Simulation summary

Crystal  Symmetry  Case  Functional  Remark  Result
ZrHfO₄  Pc  oxygen vacancy paired with a hafnium vacancy, polar orthorhombic phase, Hf and Zr in alternate (001) planes, charge -1, spin 1/2, on the O site with 2 Hf and 1 Zr at a mean 2.11 Å, about C1 symmetry, nucleus: Zr with 7 O at 2.04 to 2.29 Å, 2.1 Å from the atom with the most spin  DD-PBE0 on HSE06 geometries  this charge is never the stable one  ⁹¹Zr quadrupole coupling constant CQ -25.7 MHz; spin-up minus spin-down electron count in the atom's Voronoi cell -0.015 electrons
TaLiO₃  R3c  LiNbO₃-type, uniaxial compression along [10-10], other stress components relaxed  HSE06 on r²SCAN geometries  not checked against measurements; in r2SCAN an instability sets in before the peak  ideal strength in compression (estimated at the strain where the r2SCAN stress peaks) 56.5 GPa